compound & system & theory & remark & interplanar spacing of cation planes 13 and 14, indexed from the surface the polarization points toward [angstrom] & interplanar spacing of cation planes 14 and 15, indexed from the surface the polarization points toward [angstrom] & interplanar spacing of cation planes 15 and 16, indexed from the surface the polarization points toward [angstrom] \\
\hline
free-standing (011) slab of polar orthorhombic (Pca21) HfO$_2$ with 16 cation layers & polar axis c, bare, faces named by its polarization as cut & r²SCAN+rVV10 & not checked against measurements; the film left that phase as it relaxed, and what it became depends on the search; the phase may yet survive in DFT; a lower form may have been missed & 1.281 & 2.491 & 1.131 \\